DFT results

PBEsol run on FeB-type TiSi (#62), Hf substituting for Ti, 25% Hf doping finished: electronic density of states near the Fermi level (within about 0.4 eV) = 0.381 states/eV per atom
r²SCAN+D3(BJ) run on HfPtSe3Te (#6), I substituting for Se (site 1 of 3), 16.7% I doping finished: electronic density of states near the Fermi level (within about 0.4 eV) = 0.400 states/eV per atom
rev-vdW-DF2 run on Sn4S7Te (#156) finished: electronic density of states near the Fermi level (within about 0.4 eV) = 0.147 states/eV per atom
LAK run on W2Mo3N5 (#187), neutral N vacancy (next to 6 Mo), 40-site supercell finished: electronic density of states near the Fermi level (within about 0.4 eV) = 0.473 states/eV per atom